First-principles data

Crystal & Space group & System & Functional & Remark & Result & experimental value \\
\hline
Ti$_8$Al$_4$CN$_3$ & P$\bar{3}$m1 & Ga dopant on an Al site (site 1 of 2), x_Ga = 25% & r²SCAN+rVV10 & - & density of states within about 0.4 eV of the Fermi level 0.416 states/eV per atom & - \\
InGaNAs & P3m1 & (11$\bar{2}$0)-oriented surface, 5.6 Å slab & LDA & doubtful: it includes the strain energy of another functional's geometry & surface energy 0.88 J/m2 & - \\
TaMoS2Te2 & P3m1 & Bi substituting for Te (next to 3 Mo), 25% Bi & r²SCAN+rVV10 & doubtful & density of states within about 0.4 eV of the Fermi level 0.574 states/eV per atom & - \\
hcp Cd & P63/mmc & (10-11) surface, 7.1 Å film & LDA & doubtful: it includes the strain energy of another functional's geometry & surface energy 0.59 J/m2 & Cd (phase not stated): mean surface energy = 0.67 J/m² (573 K) \\